Simulation summary

* tetragonal TiRuRh2 (P4/mmm, no. 123), in the TiRuNi2 lattice: LDA (VWN) density of electronic states g(E) within roughly 0.2 eV on either side of the Fermi level 0.993 states/eV per atom, average band velocity magnitude at EF 4.252 10⁵ m/s